{"compound": "amorphous indium-zinc oxide (5:1 In:Zn)", "system": "In atom (bonded to 5 O; 3.08 Å from the defect) at interstitial H (charge +1; as a hydroxyl; nearest metals In at 2.6 Å, In at 2.8 Å, In at 2.9 Å, In at 2.9 Å and In at 3.1 Å)", "method": "HSE06 on r2SCAN geometries", "remark": "such values missed their lab check, which had only other elements; a learned potential made the glass", "¹¹⁵In C_Q [MHz]": -170}
{"compound": "amorphous InGaZnO_x (In/Ga/Zn molar ratio 3/1/1)", "system": "In atom (bonded to 6 O; 3.21 Å from the defect) at an O vacancy (charge +2; the missing O was bonded to 2 In and 1 Ga; nearest metals Ga at 1.7 Å, In at 2.1 Å, In at 2.3 Å, In at 3.2 Å and Ga at 3.3 Å)", "method": "HSE06 on r2SCAN geometries", "remark": "such values missed their lab check, which had only other elements; a learned potential made the glass", "¹¹⁵In C_Q [MHz]": -104}
{"compound": "amorphous In-Ga oxide (In:Ga = 1:1)", "system": "In atom (neighbours O at 2.10, 2.11, 2.17, 2.18, 2.19 and 2.21 Å; nearest metal Ga at 3.12 Å; 2.53 Å from the defect) at interstitial H (charge +1; as a hydroxyl; nearest metals In at 2.5 Å, Ga at 2.7 Å, In at 2.7 Å, In at 2.8 Å and Ga at 2.9 Å)", "method": "HSE06 on r2SCAN geometries", "remark": "such values missed their lab check, which had only other elements; a learned potential made the glass", "¹¹⁵In C_Q [MHz]": 113, "ηQ": 0.65}
{"compound": "amorphous indium-zinc oxide (2:1 In:Zn)", "system": "In atom (bonded to 5 O; to 6 O without the defect; 2.48 Å from the defect) at an O vacancy (charge +2; the missing O was bonded to 3 In; nearest metals In at 2.4 Å, In at 2.5 Å, Zn at 2.8 Å, In at 3.2 Å and In at 3.4 Å)", "method": "LAK on r2SCAN geometries", "remark": "such values missed their lab check, which had only other elements; a learned potential made the glass", "¹¹⁵In C_Q [MHz]": -175}
{"compound": "amorphous indium-zinc oxide (1:1 In:Zn)", "system": "In atom (bonded to 4 O; to 5 O without the defect; 2.54 Å from the defect) at an O vacancy (charge +2; the missing O was bonded to 1 In and 2 Zn; nearest metals Zn at 2.1 Å, Zn at 2.1 Å, In at 2.5 Å, In at 3.4 Å and Zn at 3.5 Å)", "method": "HSE06 on r2SCAN geometries", "remark": "such values missed their lab check, which had only other elements; a learned potential made the glass", "¹¹⁵In C_Q [MHz]": 268}
{"compound": "amorphous InGaZnO_x (In/Ga/Zn molar ratio 4/1/1)", "system": "In atom (bonded to 5 O; 3.03 Å from the defect) at interstitial H (charge -1; as a hydroxyl; nearest metals Zn at 2.3 Å, In at 2.6 Å, In at 2.6 Å, Zn at 2.9 Å and In at 3.0 Å)", "method": "LAK on r2SCAN geometries", "remark": "such values missed their lab check, which had only other elements; a learned potential made the glass; it may ionize in a larger cell; metals trap two of the electrons, and in HSE06 such forms are almost never as stable as charge +1", "¹¹⁵In C_Q [MHz]": 406}
{"compound": "amorphous InGaZnO_x (In/Ga/Zn molar ratio 5/1/6)", "system": "In atom (with a share of the trapped electrons; neighbours O at 2.05, 2.18 and 2.18 Å; nearest metal In at 2.89 Å; 1.56 Å from the defect) at an O vacancy (charge 0; the missing O was bonded to 2 In and 2 Zn; nearest metals In at 1.6 Å, In at 1.9 Å, Zn at 2.3 Å, Zn at 2.7 Å and Zn at 2.9 Å)", "method": "HSE06 on r2SCAN geometries", "remark": "such values missed their lab check, which had only other elements; a learned potential made the glass", "¹¹⁵In C_Q [MHz]": -403, "ηQ": 0.63}
{"compound": "amorphous indium-gallium oxide (2:1 In:Ga)", "system": "In atom (bonded to 7 O at 2.12 to 2.52 Å), pristine, quenched model 4", "method": "LAK on r2SCAN geometries", "remark": "such values missed their lab check, which had only other elements; a learned potential made the glass", "¹¹⁵In C_Q [MHz]": 282}